According to PET-OMat-S (machine-learned potential), the (001) tetragonal Cl4KTl surface in I4_1/a (d_slab = 15.1 Å) has a surface energy of 0.1 J/m2.
According to PBEsol, tellurium-site bromine in cubic TeZr7 in Fm-3m (sublattice concentration 1/4) has a density of states within about 0.4 eV of the Fermi level of 1.187 states/eV per atom.
According to PBEsol+SOC, a neutral cadmium monovacancy (site 3 of 5) in trigonal Cd5MgS6 in P3m1 (48-atom simulation cell) (remark: doubtful: the moment doesn't fit the electron count, so bands are partly filled on this k-mesh) has a net spin moment of the cell of 1.544 μB, a largest spin moment on one atom of 0.231 μB and a largest orbital moment on one atom, in size of 0.002 μB.
According to PBEsol, cubic Al2CuNi in Fm-3m has a formation energy of -0.5 eV/atom.
Experimentally, LaH3 (Fm-3m) has an optical gap of 1.87 eV. According to AM05, LaH3 in P63/mmc has a calculated band gap of 0.4 eV.
According to LDA, the (110) monoclinic Cr2FeSe4 surface in C2/m (d_slab = 6.8 Å) has a calculated band gap of 0.0 eV.
According to PBEsol, a neutral antimony monovacancy in tetragonal K2NaO4Sb in I-4 (32-atom supercell, elemental reference states) has a formation energy of 11.1 eV.
According to MACE-MPA-0 (machine-learned potential), vanadium-site zirconium in A15 PtV3 in Pm-3n (sublattice concentration 1/24) has a substitution energy of 0.7 eV.